{"compound": "isolated B⁰–W⁰ atom pair", "system": "head-on approach along the lowest potential curve found, at the stated c.m. energy", "method": "scalar-relativistic MP2", "remark": "not checked against measurements", "internuclear separation at closest approach for E = 1000 eV [angstrom]": 0.4151, "internuclear separation at closest approach for E = 3000 eV [angstrom]": 0.271}
{"compound": "otherwise clean Si(001)-2×1 with one C atom substituted at the nearest equivalent top-layer site that is not bonded to the site", "system": "reaction SiH3* → SiH2* + H* (decomposition of an adsorbed fragment; the group's H moves to a surface Si atom that is three or more bonds from its site, and its Si atom bonds to a surface Si atom that is bonded to its site) at the two atoms of one dimer (Si-SiH3 and Si-H), slab model with a 2.36 nm² lateral cell", "method": "r2SCAN+rVV10", "remark": "not checked against measurements; a bare dimer is flat rather than buckled in some state; other bonds change too; the product isn't quite the equation's", "reaction energy, E(products) − E(reactants) [eV]": 0.76}
{"compound": "MoO2(C2H4)Br/Mo(110)", "method": "optB88-vdW//rev-vdW-DF2", "remark": "the same calculation in rev-vdW-DF2 missed its lab check", "ΔE_form, energy zero set by solid Mo and HBr, CH4, H2O and H2 gases [eV]": -3.32}
{"compound": "HfSiO4", "space_group": "I41/amd", "system": "vacancy of Si, in its lowest form at each charge", "method": "DFT-HSE06", "remark": "the supercell may bias an open shell's anisotropy; not checked against measurements", "biaxial strain coefficient of the formation energy ((001) plane, tensile strain positive) in charge state -1, Fermi energy at the valence-band maximum [meV/%]": -116, "strain derivative of the defect formation energy for uniaxial stress along [100] (tensile strain positive), charge state -1, EF at the VBM, minimum over defect orientations [meV/%]": -64, "maximum strain derivative of the defect formation energy over orientations, uniaxial tension along [100], charge state -1, Fermi level at the VBM [meV/%]": -46}